When Cs2BaEuCl6 in Cmc2_1, orthorhombic is calculated with DFT-PBE, the energy of formation is -2.3 eV/atom.
We ran DFT-r2SCAN on Lu2ZrSeS4 in Cm, monoclinic and found that its net moment is 0.0 μB/atom.
When Ti4SiC3 MAX phase is calculated with DFT-r2SCAN, the energy of formation is -0.9 eV/atom.
When Ir3As2P4 in P2_1/c, monoclinic is calculated with DFT-r2SCAN, the energy of formation is -0.7 eV/atom.
We ran DFT-HSE06 on Ra2LaBiO6 in I4/m, tetragonal and found that its calculated band gap is 3.7 eV.
We ran an optimally tuned hybrid (PBE-based) on ZnSO4 in P-1 and found that its tuned share of exact exchange at short range is 41.6 % and its spread of the Wannier function that it's tuned on is 3.19 Å².
We ran DFT-r2SCAN on Sr5CdSn3 in P6_3/mcm, hexagonal and found that its calculated band gap is 0.0 eV.
We ran r²SCAN+rVV10 on La2SnTe3 in P-4m2, tetragonal and found that its density is 6.83 g/cm³, its energy above competing phases is 39 meV/atom and its cohesive energy is 4.77 eV/atom.